{"compound": "amorphous InGaZnO4 generated with a cooling rate of 3 K/ps", "system": "O atom (neighbours Zn at 1.94 Å (which has 4 O), Zn at 1.97 Å (4 O), Zn at 2.04 Å (4 O), In at 2.08 Å (5 O); 2.96 Å from the defect) at an O vacancy holding one H (charge +1; as H on metal; the missing O was bonded to 3 In; nearest metals In at 2.1 Å, In at 2.1 Å, In at 2.2 Å, Zn at 2.9 Å and Ga at 3.4 Å)", "method": "LAK ΔSCF on r2SCAN geometries", "remark": "not checked against measurements; a learned potential made the glass; without the cell's charged background, about 0.2 eV higher per unit of positive charge", "core-level O 1s binding-energy shift (relative to its element's mean in the defect-free film) [eV]": -0.09}